First-principles data

We ran r²SCAN on a neutral missing silicon atom in Si7C7H9 (#12) and found that its net moment change per monovacancy (ΔM_vac) is 0.00 Bohr magnetons.